{"compound": "Ba2Pd4SbS7", "space_group": "Cm", "system": "close pair", "method": "DFT-r2SCAN", "remark": "doubtful: the reference from which the result counts may be unsound", "pair interaction energy (negative = attractive) [eV]": -0.967}
{"compound": "monoclinic Ag9PdCu6", "space_group": "C2/m, #12", "system": "far configuration", "method": "SG4", "remark": "doubtful: it includes the strain energy of another functional's geometry", "pair interaction energy (negative = attractive) [eV]": 0.011}
{"compound": "triclinic Mg3Pb12Te2S10Se3", "space_group": "P1, #1", "system": "far configuration", "method": "MACE-MPA-0 (machine-learned potential)", "pair interaction energy (negative = attractive) [eV]": -0.022}
{"compound": "orthorhombic BaNb6AgO9", "space_group": "Pmm2, #25", "system": "intermediate pair configuration", "method": "optPBE-vdW", "remark": "doubtful: it includes the strain energy of another functional's geometry", "pair interaction energy (negative = attractive) [eV]": -0.066}